[GW (G0W0@r2SCAN)] SrGe₂O₅ (C2/c): calculated largest eigenvalue gap in the neighborhood of the Fermi level = 4.964 eV, calculated energy gap between occupied and unoccupied states = 4.964 eV
[DFT (LDA)] Sr₅Cu₃ (Fmmm), Au atom occupying a Cu lattice site (site 3 of 3), on 1 of 12 sublattice sites: density of electronic states g(E) within roughly 0.4 eV on either side of the Fermi level = 0.687 states/eV per atom